Computed values

A 2D form of monoclinic W2S3Se [#8] (5-layer) was studied in PBE (remark: doubtful: it includes the strain energy of another functional's geometry), where its cleaving energy equals -0.09 J/m².
A (010) slab of monoclinic AlCuNi [#8] (5.5 Å thick) was studied in r2SCAN (remark: doubtful: it includes the strain energy of another functional's geometry), where its surface energy per unit area equals 1.81 J/m².
Within PBE, a (001) slab of orthorhombic CsI3 [#62] (5.2 Å thick) is found to have a CBM depth below vacuum of 4.04 eV.
Within MACE-MPA-0 (machine-learned potential), a (110) slab of α-InCuSe2 (8.2 Å thick) is found to have a surface energy per unit area of 0.35 J/m².
A 2D form of monoclinic SnSSe [#12] (layer number N = 1) was studied in HSE06@PBE, where its calculated minimum direct band gap equals 1.634 eV.
Within PBEsol, a (010) slab of monoclinic ZnCdMgO3 [#8] (8.3 Å thick) is found to have a CBM depth below vacuum of 4.35 eV.
A (10-11) slab of A-type Lu2O3 (8.1 Å thick) was studied in r2SCAN, where its IP equals 5.72 eV.
Nb substituting for Hf (site 1 of 2) in HfSiC2 [Cm] (under -1.5% of biaxial strain in the (11-20) plane (on the ordered crystal's own axes), 1 in 8) was studied in PBE, where its substitutional energy equals 0.53 eV.
Within r2SCAN, a (110) slab of cubic PbGe [#216] (6.8 Å thick) is found to have a DOS within ~0.2 eV of EF of 0.376 states/eV per atom.
A 2D form of W2MoS3Se3 was studied in HSEsol (remark: doubtful), where its IP equals 6.31 eV.
Within rVV10, a neutral W-site vacancy in hexagonal MoWTe4 [#187] (supercell size: 24 atoms) is found to have a mean outward relaxation of the nearest neighbours around the defect of -0.062 Å and a maximum change in position of a host atom of 0.289 Å.
A (100) slab of orthorhombic CdSb [#61] (12.8 Å thick) was studied in vdW-DF-cx, where its surface energy per unit area equals 0.50 J/m².
Within PBE+D3(BJ), a Ta-for-Mo substitution (site 2 of 2) in hexagonal Mo3WSe8 [#187] (substitution level 1/9) is found to have a cell length a of 3.291 Å, a c lattice constant of 25.30 Å, an average nearest-neighbor distance at the 6-coordinate dopant site of 2.562 Å and a volume change per atom of 0.333 %.
Within PBEsol, a (10-10) slab of trigonal Mo2AlKO8 [#164] (4.9 Å thick) is found to have an IP of 6.35 eV.
Within r2SCAN+rVV10, a 2D form of monoclinic TiHfS6 [#6] (2-layer) is found to have a calculated band gap Eg of 0.53 eV.
rhombohedral In4SiGe3O14 [#166] was studied in SevenNet-0+D3(BJ) (machine-learned potential), where its Debye temperature ΘD from the average sound velocity equals 534.0 K.